Simulation summary

Q: What does r²SCAN ΔSCF give for Si on Ga's site next to a vacancy of In in InGaZnO4 (P2/m) (Ga and Zn ordered in rows, charge -2, on the In site with 6 O at 2.15 to 2.21 Å, atom: O with 1 Zn at 1.89 Å and 2 In at 2.05 to 2.06 Å, 2.4 Å from the defect) (remark: such values missed their lab check)?
A: The O 1s core-level shift relative to the same site in the perfect crystal is -1.52 eV, the O 1s XPS chemical shift vs. the mean of all oxygen sites in the defect-free crystal is -1.75 eV, the initial-state term of ΔEB(O 1s) (defective minus perfect crystal, same site) is -1.66 eV and the final-state contribution to the O 1s core-level shift relative to the same site in the perfect crystal is 0.14 eV.

Q: What does HSE06 ΔSCF on r²SCAN+rVV10 geometries give for an N atom (in C10H31N5Ta; bonded to 2 C and Ta; one of 4 alike) of reacted Ta(NMe2)5 (turned into C10H31N5Ta (with H from the slab, on Hf and O)) on hydroxylated (-111) face of monoclinic-phase HfO2 bearing 2.3 terminal and 2.3 bridging OH groups per square nanometer (areal coverage of 0.76 per square nanometer) (remark: its lab check passed, but had no case like this; other products may be lower)?
A: The binding energy Eb of the nitrogen 1s level with respect to the vacuum level of the surface without adsorbates (calibrated to one measured line) is 402.34 eV.